Within r2SCAN meta-GGA, La3Mg7Ir4 (C2/m) is found to have an interband ε2 at 3 eV of 14 and an interband ε2 at 5 eV of 5.6.
Ca2Ni3Ga2 (C2/m) was studied in r2SCAN meta-GGA, where its interband ε2 at 0.5 eV equals 54, its interband ε2 at 0.75 eV equals 29, its interband ε2 at 1 eV equals 21, its interband ε2 at 1.25 eV equals 19, its interband ε2 at 1.5 eV equals 17 and its interband ε2 at 2 eV equals 12.